Calculated properties

r2SCAN shifted to the HSE06 gap gives CdBeO2 [Pna21] a photon energy at which the direct absorption coefficient reaches 1 μm⁻¹ of 3.15 eV, a calculated absorption onset relative to the band gap of 0.25 eV, a photon energy at which the direct absorption coefficient reaches 10 μm⁻¹ of 3.77 eV, a direct optical absorption coefficient α at λ = 589 nm of 0.00 per μm and an ideal solar cell efficiency η (thickness L = 0.5 μm, direct absorption) of 2.9 %. r2SCAN+rVV10 shifted to the HSE06 gap gives C15H13BrCl2N2O3 [P-1] a photon energy at which the direct absorption coefficient reaches 1 μm⁻¹ of 4.27 eV, a calculated absorption onset relative to the band gap of 0.53 eV, a photon energy at which the direct absorption coefficient reaches 10 μm⁻¹ of 4.42 eV, a direct optical absorption coefficient α at λ = 589 nm of 0.00 per μm and an ideal solar cell efficiency η (thickness L = 0.5 μm, direct absorption) of 0.1 %. r2SCAN+rVV10 shifted to the HSE06 gap gives K2CaThS4 [P2/m] a photon energy at which the direct absorption coefficient reaches 1 μm⁻¹ of 3.77 eV, a calculated absorption onset relative to the band gap of 0.53 eV, a photon energy at which the direct absorption coefficient reaches 10 μm⁻¹ of 4.17 eV, a direct optical absorption coefficient α at λ = 589 nm of 0.00 per μm and an ideal solar cell efficiency η (thickness L = 0.5 μm, direct absorption) of 0.8 %. r2SCAN shifted to the HSE06 gap gives RbK2CdH5 [I4/mcm] a photon energy at which the direct absorption coefficient reaches 1 μm⁻¹ of 4.39 eV, a calculated absorption onset relative to the band gap of 0.07 eV, a photon energy at which the direct absorption coefficient reaches 10 μm⁻¹ of 5.09 eV, a direct optical absorption coefficient α at λ = 589 nm of 0.00 per μm and an ideal solar cell efficiency η (thickness L = 0.5 μm, direct absorption) of 0.0 %. r2SCAN shifted to the HSE06 gap gives Mg2ZnWN4 [I-42m] a photon energy at which the direct absorption coefficient reaches 1 μm⁻¹ of 4.05 eV, a calculated absorption onset relative to the band gap of 0.84 eV, a photon energy at which the direct absorption coefficient reaches 10 μm⁻¹ of 4.44 eV, a direct optical absorption coefficient α at λ = 589 nm of 0.00 per μm and an ideal solar cell efficiency η (thickness L = 0.5 μm, direct absorption) of 0.1 %. r2SCAN shifted to the HSE06 gap gives K2MgSi3O8 [P1] a photon energy at which the direct absorption coefficient reaches 1 μm⁻¹ of 6.88 eV, a calculated absorption onset relative to the band gap of 0.65 eV, a photon energy at which the direct absorption coefficient reaches 10 μm⁻¹ of 8.12 eV, a direct optical absorption coefficient α at λ = 589 nm of 0.00 per μm and an ideal solar cell efficiency η (thickness L = 0.5 μm, direct absorption) of 0.0 %. r2SCAN+rVV10 shifted to the HSE06 gap predicts that CmI2Br [C2/m] has a photon energy at which the direct absorption coefficient reaches 1 μm⁻¹ of 4.02 eV, a calculated absorption onset relative to the band gap of 0.25 eV, a photon energy at which the direct absorption coefficient reaches 10 μm⁻¹ of 4.26 eV, a direct optical absorption coefficient α at λ = 589 nm of 0.00 per μm and an ideal solar cell efficiency η (thickness L = 0.5 μm, direct absorption) of 0.0 %. r2SCAN+rVV10 shifted to the HSE06 gap gives ZrCl4 [Pca21] a photon energy at which the direct absorption coefficient reaches 1 μm⁻¹ of 4.88 eV, a calculated absorption onset relative to the band gap of 0.03 eV, a photon energy at which the direct absorption coefficient reaches 10 μm⁻¹ of 5.04 eV, a direct optical absorption coefficient α at λ = 589 nm of 0.00 per μm and an ideal solar cell efficiency η (thickness L = 0.5 μm, direct absorption) of 0.0 %. r2SCAN+U shifted to the HSE06 gap predicts that colquiriite-type LiCaCrF6 has a photon energy at which the direct absorption coefficient reaches 1 μm⁻¹ of 6.14 eV, a calculated absorption onset relative to the band gap of 0.09 eV, a photon energy at which the direct absorption coefficient reaches 10 μm⁻¹ of 8.54 eV, a direct optical absorption coefficient α at λ = 589 nm of 0.00 per μm and an ideal solar cell efficiency η (thickness L = 0.5 μm, direct absorption) of 0.0 %. r2SCAN shifted to the HSE06 gap predicts that Sr2CaAlO4F [Fmmm] has a photon energy at which the direct absorption coefficient reaches 1 μm⁻¹ of 6.64 eV, a calculated absorption onset relative to the band gap of 0.54 eV, a photon energy at which the direct absorption coefficient reaches 10 μm⁻¹ of 7.26 eV, a direct optical absorption coefficient α at λ = 589 nm of 0.00 per μm and an ideal solar cell efficiency η (thickness L = 0.5 μm, direct absorption) of 0.0 %. r2SCAN shifted to the HSE06 gap predicts that gadolinium(III) chloride [P63/m] has a photon energy at which the direct absorption coefficient reaches 1 μm⁻¹ of 5.33 eV, a calculated absorption onset relative to the band gap of 0.06 eV, a photon energy at which the direct absorption coefficient reaches 10 μm⁻¹ of 5.50 eV, a direct optical absorption coefficient α at λ = 589 nm of 0.00 per μm and an ideal solar cell efficiency η (thickness L = 0.5 μm, direct absorption) of 0.0 %. r2SCAN shifted to the HSE06 gap predicts that GdYAg2O4 [P-3m1] has a photon energy at which the direct absorption coefficient reaches 1 μm⁻¹ of 4.49 eV, a calculated absorption onset relative to the band gap of 0.64 eV, a photon energy at which the direct absorption coefficient reaches 10 μm⁻¹ of 4.57 eV, a direct optical absorption coefficient α at λ = 589 nm of 0.00 per μm and an ideal solar cell efficiency η (thickness L = 0.5 μm, direct absorption) of 0.0 %.